tetragonal magnesium zinc tin oxide Mg<sub>30</sub>ZnSnO<sub>32</sub> (P4/mmm) by Boltzmann equation in r²SCAN+U → κ<sub>L</sub>,max/κ<sub>L</sub>,min (r2SCAN+U, 300 K) 1.13, smallest principal value of the r2SCAN+U lattice thermal conductivity tensor at 300 K 9.53 W/(m·K), mode-averaged phonon linewidth normalized by frequency at 300 K in r2SCAN with a Hubbard U correction 1.4 %, orientation-averaged phonon thermal conductivity at T = 300 K from r²SCAN+U Boltzmann transport calculations 9.95 W/(m·K)
NaMnSi2O6 (C2/c) by Boltzmann equation in r²SCAN+U (remark: without scattering by spins) → κ<sub>L</sub>,max/κ<sub>L</sub>,min (r2SCAN+U, 300 K) 1.61, smallest principal value of the r2SCAN+U lattice thermal conductivity tensor at 300 K 6.37 W/(m·K), orientation-averaged phonon thermal conductivity at T = 300 K from r²SCAN+U Boltzmann transport calculations 7.98 W/(m·K)
ilmenite-type MnTiO<sub>3</sub> by Boltzmann equation in r²SCAN+U (remark: without scattering by spins) → κ<sub>L</sub>,max/κ<sub>L</sub>,min (r2SCAN+U, 300 K) 1.17, smallest principal value of the r2SCAN+U lattice thermal conductivity tensor at 300 K 7.48 W/(m·K), orientation-averaged phonon thermal conductivity at T = 300 K from r²SCAN+U Boltzmann transport calculations 8.34 W/(m·K)
Pr2NiTiO6 (P21/c) by Boltzmann equation in r²SCAN+U (remark: without scattering by spins) → κ<sub>L</sub>,max/κ<sub>L</sub>,min (r2SCAN+U, 300 K) 1.41, smallest principal value of the r2SCAN+U lattice thermal conductivity tensor at 300 K 4.04 W/(m·K), orientation-averaged phonon thermal conductivity at T = 300 K from r²SCAN+U Boltzmann transport calculations 5.06 W/(m·K)